Simulation summary

Within transition-state theory on optB88-vdW//r2SCAN+rVV10, (cyclopentadienyl)tris(dimethylamido)hafnium adsorbed on a full inhibitor layer of isopropanol (bound by iPrOH → C3H7O* + ½ H2; 3.8 per nm²) on Ru (0001), bare (A = 1.57 nm², P = 10 Pa) (remark: not checked against measurements; with estimated vibrations) is found to have a log10 of the equilibrium fractional coverage by the intact molecule, ignoring reactions (250 °C) of -8.2.
Within DD-PBE0, interstitial O in amorphous InGaZnO4 (cooled at 3 K/ps) (at a site where it rests at charge 0 as a peroxide ion, with O bonded to Zn at 1.97 Å, Ga at 2.11 Å, In at 2.29 Å, and O bonded to Zn at 2.08 Å, Zn at 2.14 Å) (remark: a learned potential made the glass; not checked against measurements, and a related check on crystals missed; a single hole may be bound too weakly; one site in one model) is found to have a transition level below conduction band (-1/-2) of 1.68 eV and a transition level above valence band (-1/-2) of 1.85 eV.
Within LAK + Landauer transport, Sc substituting for Al at the asymmetric 35.4° grain boundary (1 -4 1)/(-11 -4 5) (Σ27) in L12 Al3Sc (lowest-energy of the configurations sampled, 3.76 antisite atoms nm⁻²) (remark: the same calculation in r2SCAN missed its lab check on pure metals' clean boundaries) is found to have a specific resistance of 2.08 fΩ m², a mean electron reflection probability (incident from the (1 -4 1) grain) of 54.8 %, a mean electron reflection probability (incident from the (-11 -4 5) grain) of 53.7 % and a Landauer conductance per area of 0.2607 ×10¹⁵ S/m².
Within B2GP-PLYP-D3(BJ)//ωB97X-D3(BJ), the gas-phase dissociation InMe(SiMe3) → InMe + SiMe3 (remark: not checked against measurements) is found to have a bond dissociation energy at 0 K of 1.08 eV.